DFT results

[LDA+U] 2H-tantalum disulfide, substitutional Gd impurity at the Ta site (GdTa), 12.5% Gd-doped: mean density of states in a window of roughly ±0.4 eV centred on E_F = 0.573 states/eV per atom, spin polarization near E_F = 2.60 %, total magnetization of the cell = 7.031 μ_B, maximum local spin moment = 6.887 μ_B
[DFT-PBEsol] In₄Au₈Bi₃Sb [#42]: mean density of states in a window of roughly ±0.4 eV centred on E_F = 0.389 states/eV per atom, enthalpy of mixing ΔH_mix from the Pmma end members InAu₂Bi and InAu₂Sb = -1.442 meV atom⁻¹
[DFT-PBEsol] L21 TiCo₂Al, substitutional Mn impurity at the Ti site (MnTi), 1-in-8 replacement: mean density of states in a window of roughly ±0.4 eV centred on E_F = 0.539 states/eV per atom, spin polarization near E_F = 44.14 %, total magnetization of the cell = 10.9 μ_B, maximum local spin moment = 2.898 μ_B
[DFT (LDA)] Hf2Nb2CN3 [P4/mmm], neutral Hf vacancy (next to 2 C and 4 N), 32-atom cell: mean density of states in a window of roughly ±0.4 eV centred on E_F = 0.306 states/eV per atom
[DFT-PBEsol] ZrNiBi [#216], substitutional Pt impurity at the Ni site (PtNi), 1-in-8 replacement: mean density of states in a window of roughly ±0.4 eV centred on E_F = 0.688 states/eV per atom
[optB88-vdW] Fe4CoNi11 [P4/mmm], Cu substituting for Fe (site 3 of 3), 25% Cu: mean density of states in a window of roughly ±0.4 eV centred on E_F = 0.944 states/eV per atom, spin polarization near E_F = -56.01 %, total magnetization of the cell = 16.25 μ_B, maximum local spin moment = 2.775 μ_B
[OFR2] Mg2Co2Si [P4/mbm]: mean density of states in a window of roughly ±0.4 eV centred on E_F = 0.587 states/eV per atom
[BEEF-vdW] MoCoNi2 [I4/mmm]: mean density of states in a window of roughly ±0.4 eV centred on E_F = 1.093 states/eV per atom
[DFT-PBEsol] Ta₂Ge [#62], substitutional Al impurity at the Ge site (AlGe), 1-in-8 replacement: mean density of states in a window of roughly ±0.4 eV centred on E_F = 0.357 states/eV per atom
[r2SCAN+rVV10] Sc7Te [Cmcm], Br substituting for Te, 1 in 4: mean density of states in a window of roughly ±0.4 eV centred on E_F = 1.173 states/eV per atom
[MVS] TiW [#146]: mean density of states in a window of roughly ±0.4 eV centred on E_F = 0.810 states/eV per atom
[DFT (r2SCAN)] Mg₁₂B₂₃C [#5], middle dopant pair: mean density of states in a window of roughly ±0.4 eV centred on E_F = 0.200 states/eV per atom
[GFN1-xTB (tight binding)] NbW₃Se₈ [#44], substitutional Sb impurity at the W site (SbW) (site 1 of 2), 1-in-6 replacement (remark: doubtful: it relaxed to a cell whose proportions differ from the given one's by over 8%): mean density of states in a window of roughly ±0.4 eV centred on E_F = 0.373 states/eV per atom
[DFT (r2SCAN)] SrNiSi₂ [#166], substitutional As impurity at the Si site (AsSi), 1-in-16 replacement: mean density of states in a window of roughly ±0.4 eV centred on E_F = 0.309 states/eV per atom
[r2SCAN+rVV10] WPd₄Au [#47], substitutional Li impurity at the Pd site (LiPd) (next to 4 Au, 7 Pd and 1 W), 1-in-24 replacement: mean density of states in a window of roughly ±0.4 eV centred on E_F = 0.535 states/eV per atom
[hybrid DFT (HSE06)] VMo₆ [#166], neutral Mo vacancy (Vac_Mo) (next to 5 Mo and 3 V), cell size N_atoms = 28: mean density of states in a window of roughly ±0.4 eV centred on E_F = 0.498 states/eV per atom
[hybrid DFT (HSE06)] Y₄IrSi₇ [#187], middle dopant pair (remark: doubtful): mean density of states in a window of roughly ±0.4 eV centred on E_F = 0.293 states/eV per atom
[DFT (r2SCAN)] CrPd9Cu2 [P4/mmm], neutral Pd vacancy (site 3 of 4), 48-atom cell (remark: not the ground state): mean density of states in a window of roughly ±0.4 eV centred on E_F = 1.037 states/eV per atom, spin polarization near E_F = 25.78 %, total magnetization of the cell = 11.05 μ_B, maximum local spin moment = 3.383 μ_B
[DFT-PBEsol] awaruite (Ni₃Fe), substitutional Ta impurity at the Fe site (TaFe), 1-in-8 replacement: mean density of states in a window of roughly ±0.4 eV centred on E_F = 0.858 states/eV per atom, spin polarization near E_F = -49.69 %, total magnetization of the cell = 33.05 μ_B, maximum local spin moment = 2.952 μ_B
[hybrid DFT (HSE06)] Ba₂Ni₂Si₃Ge [#6]: mean density of states in a window of roughly ±0.4 eV centred on E_F = 0.412 states/eV per atom, enthalpy of mixing ΔH_mix from the Cmcm end members BaNiGe₂ and BaNiSi₂ = -12.45 meV atom⁻¹
[rVV10] 6R-tantalum diselenide, substitutional Ca impurity at the Ta site (CaTa) (site 2 of 2), 1-in-8 replacement: mean density of states in a window of roughly ±0.4 eV centred on E_F = 0.495 states/eV per atom
[DFT-PBEsol] Mg₂YAu [#216]: mean density of states in a window of roughly ±0.4 eV centred on E_F = 0.522 states/eV per atom
[hybrid DFT (HSE06)] ScZrRuIr [#216]: mean density of states in a window of roughly ±0.4 eV centred on E_F = 0.181 states/eV per atom
[DFT (LDA)] CaCo₂Si₂N [#139], substitutional P impurity at the N site (PN), 1-in-5 replacement: mean density of states in a window of roughly ±0.4 eV centred on E_F = 0.429 states/eV per atom
[LAK] Ir₇In [#225], neutral In vacancy (VIn), cell size N_atoms = 32 (remark: doubtful): mean density of states in a window of roughly ±0.4 eV centred on E_F = 0.775 states/eV per atom
[AM05] MnPt₅P [#123], neutral P self-interstitial (Pᵢ), cell size N_atoms = 28: mean density of states in a window of roughly ±0.4 eV centred on E_F = 0.397 states/eV per atom, spin polarization near E_F = 11.67 %, total magnetization of the cell = 17.47 μ_B, maximum local spin moment = 3.853 μ_B
[BEEF-vdW] Ba₂Pb₂TaNb₃O₁₂ [#107]: mean density of states in a window of roughly ±0.4 eV centred on E_F = 0.315 states/eV per atom
[DFT (r2SCAN)] Gd₄Sb₃ [#220]: mean density of states in a window of roughly ±0.4 eV centred on E_F = 0.398 states/eV per atom, spin polarization near E_F = 58.88 %, maximum local spin moment = 7.481 μ_B
[r2SCAN+SOC] Pd3AgCu2 [P4/mmm]: mean density of states in a window of roughly ±0.4 eV centred on E_F = 0.932 states/eV per atom
[DFT (r2SCAN)] ordered Ba₀.₂₅Ca₀.₇₅Al₂ [#156], neutral Ca vacancy (VCa) (next to 12 Al and 4 Ca), cell size N_atoms = 36: mean density of states in a window of roughly ±0.4 eV centred on E_F = 0.465 states/eV per atom
[hybrid DFT (HSE06)] V₂Rh₉Al [#123], substitutional In impurity at the Al site (In_Al), 1-in-4 replacement: mean density of states in a window of roughly ±0.4 eV centred on E_F = 0.504 states/eV per atom
[HISS] RuNi₆Zn [#123]: mean density of states in a window of roughly ±0.4 eV centred on E_F = 0.574 states/eV per atom